Calculated properties

perovskite-type BaTiO3 in which sodium replaces 4 of the barium atoms and niobium replaces 4 of the titanium atoms in 8 formula units, one quasi-random cell, stress-free, space group Cc / r2SCAN+rVV10 (remark: not checked against measurements) / effective coordination number of Na: 9.4 / largest displacement of Na from its ideal site: 0.42 Å / mean bond length of Ti: 1.937 Å / shortest bond of Ti: 1.792 Å / effective coordination number of Ti: 5.1 / largest displacement of Ti from its ideal site: 0.24 Å
clean Ta(110) single-crystal surface, ordered monolayer of the carboxylic acid C19H38O2 (R-COOH → RCOO* + ½ H2, R = octadecyl), 3.72 molecules per nm², 2 per cell / rev-vdW-DF2 (remark: not checked against measurements; a carboxylate has bent over, and binds through its carbon too) / reaction energy per molecule (from the uncoated surface and the gas, negative if favourable): -4.99 eV / reaction energy per area (from the uncoated surface and the gas, negative if favourable): -18.6 eV/nm²
4H-silicon carbide (P63mc), substitutional vanadium impurity at the Si site next to a substitutional F impurity at the C site, 4H polytype, charge +2, spin 1, on the hexagonal site of C and the quasi-cubic site of Si, about C1 symmetry, nucleus: V with 3 C at 1.99 to 2.03 Å and 1 F at 2.06 Å, part of the defect and with the most spin / hybrid DFT (HSE06) / net spin on the atom (in its Voronoi cell): 1.907 electrons / net s spin on the atom (in its PAW sphere): 0.016 electrons / net p spin on the atom (in its PAW sphere): 0.006 electrons / net d spin on the atom (in its PAW sphere): 1.840 electrons
monoclinic ZrO2 (P21/c), Mn on Zr's site, charge -2, spin 5/2, about C1 symmetry, nucleus: Mn with 7 O at 2.09 to 2.45 Å, part of the defect and with the most spin / PBEsol on HSE06 geometries / net spin on the atom (in its Voronoi cell): 4.518 electrons
reaction Hf(CH3O)(MeCp)2(CH3)(NH2)* → Hf(CH3O)(MeCp)2(CH3)* + NH2* on Hf/N-terminated HfN(100) / r2SCAN+rVV10//rev-vdW-DF2 (remark: the same calculation in rev-vdW-DF2 missed its lab check) / activation barrier from the adsorbed reactant: 1.20 eV
amorphous In-Ga-Zn oxide (In:Ga:Zn = 1:4:1), Ga atom (bonded to 5 O; 2.38 Å from the defect) (the higher in coupling of 2 such) at interstitial H (charge +1; as a hydroxyl; nearest metals Ga at 2.4 Å, Ga at 2.4 Å, Zn at 2.4 Å, Ga at 2.8 Å and Zn at 3.1 Å) / LAK on r2SCAN geometries (remark: such values missed their lab check; a learned potential made the glass) / quadrupole coupling C_Q of ⁷¹Ga: 16.3 MHz
barium and niobium co-doped ZrO2, monoclinic P21/c polymorph, 6.25% and 12.5% of cation sites respectively, stress-free, one quasi-random Zr26Nb4Ba2O64 cell / r2SCAN+rVV10 / effective coordination number of Nb: 6.2 / mean bond length of Nb: 2.030 Å / effective coordination number of Zr: 6.6 / mean bond length of Zr: 2.142 Å / effective coordination number of Ba: 6.8 / mean bond length of Ba: 2.499 Å
GaN (gallium(III) nitride), H_i-Sn_Ga, charge +1, spin 1/2, about Cs symmetry, nucleus: Ga with 4 N at 1.93 to 1.96 Å, 3.23 Å from the atom with the most spin, mean of 2 alike / r2SCAN on HSE06 geometries (remark: this charge is never the stable one) / quadrupole coupling eQVzz/h of ⁶⁹Ga: -7.37 MHz / net spin on the atom (in its Voronoi cell): 0.000 electrons
MgF2(110), reaction Mg(en)* + 2 F* → Mg vacancy + MgF2(en)(g) (en = ethylenediamine) at a top Mg atom (originally bonded to 5 F), 1.58 nm² cell / rev-vdW-DF2//r2SCAN+rVV10 (remark: not checked against measurements) / desorption energy of the etch product: 5.89 eV
amorphous SiOC (9 at.% C, no H, modeled as Si42C10O64), reaction Si-C + CH3OH → Si-OCH3 + H-C of one molecule with one Si-C bond, at one 1.94 Å bond picked for a low transition state, with the attacked Si bonded to 3 O and 1 C, and the leaving C to 4 Si at angles of 106°, 110° and 114° to the bond / r2SCAN+rVV10 (remark: the glass is a bond-switching model) / zero-point correction to the energy of the molecule beside the bond before it reacts (relative to the free gas and the empty glass): 0.07 eV / zero-point correction to the transition-state energy (relative to the free gas and the empty glass): 0.07 eV / zero-point correction to the reaction energy (from the free gas and the empty glass): 0.09 eV
initially bare rutile SnO2(110), after adsorbing 1.6 HBr per nm², reaction HBr(g) → HBr(surface, split or whole), 1.29 nm² cell / r2SCAN+rVV10 (remark: not checked against measurements; sensitive to the slab's thickness) / mean reaction energy (from zero up to this coverage): -2.65 eV / mean reaction energy (from 0.8 per nm² up to this coverage): -2.69 eV
amorphous InGaZnO4 with 6.9 OH per nm², band of the antisymmetric deformation of SiH3 bonded to O (mixed with the bend of OH bonded to Ga and In; the higher in wavenumber of 2 such; one mode per cell) at the reacting site after the step O-H* + SiH3(NiPr2) → O-SiH3* + HNiPr2, 1.2 nm² cell / rev-vdW-DF2 (remark: not checked against measurements; one small patch, and a learned potential made the glass; the product may have lower forms) / infrared intensity (per cell, field normal to the surface): 0.0 km/mol
surface-hydroxylated anatase TiO2(001) (4.7 OH_t/nm²), O atom (bonded to H and O; donating an H bond to O) of intact adsorbed H2O2, coverage 0.78 per nm² / r2SCAN on r2SCAN+rVV10 geometries (remark: the real surface's full reconstruction is left out) / Bader charge of O (ground state): -0.60 e
Si dangling bond (backed by three Si) with Al in place of the Si near the interface of SiO2 on Si0.75Ge0.25(001) strained to Si, 0.8 Å into the Si0.75Ge0.25 from interface 2 / HISS (remark: one site in one model; one charge is only metastable; the same calculation in HSE06 missed its lab check) / transition level above valence band of Si0.75Ge0.25 (0/-1): 1.42 eV
beryllium and silicon co-doped AlN, hexagonal BN-like polymorph with planarity enforced, 16.7% and 16.7% of cation sites respectively, stress-free, one quasi-random Al32Be8Si8N48 cell / DFT (PBEsol) (remark: not checked against measurements) / energy relative to the wurtzite phase: 267.4 meV per formula unit
Si(100)(2×1) with two H atoms per dimer (one on each Si), etch step (*Si)2(*SiH)SnH + H2O2(g) → (*Si)2SnH(OH) + *SiH(OH) (H2O2 breaking the Sn-Si dimer bond; Sn in place of the reacting Si atom), 1.18 nm² cell / r2SCAN+rVV10 / length of the new Sn-O bond in the product: 2.09 Å / length of the new Si-O bond in the product: 1.68 Å
reaction Rh(EtCp)(chd)* → Rh(chd)* + (EtCp)* on Rh(211) precovered with 1.1 (EtCp) per nm², 1.78 nm² cell, chd: 1,3-cyclohexadiene / rev-vdW-DF2 (remark: this method missed its lab check on clean surfaces' barriers; DFT didn't follow the whole path; the clean surface's value is doubtful) / energy of the transition state less that on the clean surface, both relative to the gas: 0.33 eV
Zn2SnO4 (P4122) with 6.25% of the Zn sites occupied by Ta (1.5×10²¹ cm⁻³), periodic array of neutral dopants, site beside 6 O, at the undoped r2SCAN lattice, site symmetry 1, no spin-orbit coupling / TASK on r2SCAN geometries (remark: not checked against measurements; its carriers are neither clearly free nor bound) / calculated mean energy of the second-lowest minority-spin impurity band in the gap (above the valence band edge): 2.09 eV / calculated bottom of the second-lowest minority-spin impurity band in the gap (above the valence band edge): 1.82 eV / calculated top of the second-lowest minority-spin impurity band in the gap (above the valence band edge): 2.17 eV / filling of the second-lowest minority-spin impurity band in the gap: 100 % / share on Ta of the second-lowest minority-spin impurity band in the gap: 6 % / share on Ta's neighbors of the second-lowest minority-spin impurity band in the gap: 30 %
clean Al(111) single-crystal surface, ordered monolayer of the carboxylic acid C13H10O2 (R-COOH → RCOO* + ½ H2, R = biphenyl-4-yl), 3.63 molecules per nm², 1 per cell / optB88-vdW on rev-vdW-DF2 geometries (remark: this kind of calculation missed its lab check; such changes were mostly too negative; noisy by about 0.05 eV; a thicker slab binds a little more weakly) / change in work function on coating: -1.19 eV
post-reaction complex of the gas-phase protolysis Rh(CH2CHCH2)3 + HBr → Rh(CH2CHCH2)2Br + CH3CHCH2, singlet / ωB97X-D3(BJ) / H-C distance (bond that the reaction forms): 1.10 Å / H-C Mayer bond order (bond that the reaction forms): 0.96
gas-phase dissociative ionization e⁻ + Mg(EtCp)(OH) → Mg(OH)⁺ + EtCp + 2 e⁻ / ωB97M-V//ωB97X-D3(BJ) (remark: not checked against measurements) / thermochemical threshold energy at 0 K: 10.82 eV
uncovered (111) face of copper, N atom (bonded to 2 C and Zr; N-C 1.45 Å, N-Zr 2.08 Å) of intact adsorbed Zr(NMe2)4, coverage 0.67 per nm² / PBEsol ΔSCF on r2SCAN+rVV10 geometries (remark: not checked against measurements; the hole is probably overscreened in this small cell; a charge-transfer final state, so the main line may lie higher) / core-level N 1s binding-energy shift (relative to N bonded to 2 C and Zr in gaseous Zr(NMe2)4, after adding the adsorbate-free surface's work function): 0.00 eV
diffusion of Th along the fcc Ir Σ5 (310)[001] symmetric tilt GB / DFT (PBEsol) (remark: the same calculation in r2SCAN missed its lab check) / segregation energy from its most stable site in bulk Ir (negative if bound): -3.90 eV
HfZrO4 (HZO) (Cmmm), Rh_Zr / hybrid DFT (HSE06) / emission width at 300 K (electron capture at charge 0): 0.65 eV
polar o-Hf0.75Zr0.25O2 with 6.25% of the cations replaced by Ge, stress-free, one quasi-random Hf23Zr7Ge2O64 cell / r2SCAN+rVV10 (remark: not checked against measurements) / lattice constant a: 5.270 Å / lattice constant b: 5.007 Å / lattice constant c: 5.041 Å
O(2×1)/Mo(110) with threefold-hollow adsorption at θ_O = 0.5, Zr atom (in C9H24N3Zr; bonded to 3 N, H and C, and to 2 O of the surface) of reacted Zr(NEtMe)4 (split into C9H24N3Zr (on Mo and O) and C3H8N (on Mo)), coverage 0.55 per nm² / r2SCAN ΔSCF on r2SCAN+rVV10 geometries (remark: not checked against measurements; other products may be lower; less sure for a transition metal in a compound) / core-level Zr 3d5/2 binding-energy shift (relative to Zr bonded to 4 N in gaseous Zr(NEtMe)4, after adding the adsorbate-free surface's work function): 0.47 eV / initial-state part of the Zr 3d5/2 shift (relative to Zr bonded to 4 N in gaseous Zr(NEtMe)4, after adding the adsorbate-free surface's work function): 2.63 eV / final-state (screening) part of the Zr 3d5/2 shift (relative to Zr bonded to 4 N in gaseous Zr(NEtMe)4, after adding the adsorbate-free surface's work function): -2.16 eV
tetragonal SrTiO3 (I4/mcm), Mo on Ti's site, charge 0, spin 1, about C4h symmetry / hybrid DFT (HSE06) (remark: some of the distortion may be the host's own) / net spin on all the Mo atoms: 1.32 electrons / net spin on all the O atoms: 0.30 electrons / net spin on all the Sr atoms: 0.02 electrons / net spin on all the Ti atoms: 0.36 electrons
trigonal Si3N4 (silicon nitride) (P31c), α-Si3N4-type structure, in tension along [2-1-10], other stresses relaxed / DFT (r2SCAN) (remark: not checked against measurements) / engineering tensile strain at the peak stress: 18.8 %
elementary step Co(CO)3(NO)* → Co(CO)2(NO)* + CO* over the Al/Co termination of CoAl(110) after deposition of 14.3 Al atoms per nm², 0.91 nm² cell / harmonic transition-state theory on optB88-vdW//rev-vdW-DF2 (remark: the same calculation in rev-vdW-DF2 missed its lab check on clean surfaces' barriers; the surface itself rearranges; the layer rearranges into a lower form than its reference; an adsorbed state may be short-lived; only an estimate, as no saddle converged; may be too fast, as any rise to the separated fragments isn't counted) / log10 of the forward rate constant in s⁻¹ (200 °C): 10.9 / log10 of the forward rate constant in s⁻¹ (300 °C): 11.3 / log10 of the forward rate constant in s⁻¹ (400 °C): 11.5
(101) face of alpha-cristobalite SiO2 carrying 4.9 hydroxyls per square nanometre as single silanols, C atom (bonded to H, 2 C and Sr; one of 10 alike) of intact adsorbed SrCp2, coverage 0.61 per nm² / PBEsol ΔSCF on r2SCAN+rVV10 geometries (remark: its lab check passed, but had no case like this) / core-level C 1s binding energy (from the vacuum level of the adsorbate-free surface, calibrated to one measured line): 288.44 eV
hexagonal VN (vanadium mononitride) (P-6m2), In_N / PBEsol on r2SCAN geometries (remark: not checked against measurements; a structure wasn't relaxed in its final electronic state) / solution energy (against bulk In and N2): 13.47 eV
perovskite-type SrTiO3 in which calcium replaces 2 of the strontium atoms and zirconium replaces 2 of the titanium atoms in 8 formula units, one quasi-random cell, stress-free, space group P1, pseudocubic axes a ≤ b ≤ c / DFT (LDA) (remark: not checked against measurements) / lattice constant a: 3.879 Å / lattice constant b: 3.882 Å / lattice constant c: 3.912 Å / volume per formula unit: 58.91 Å³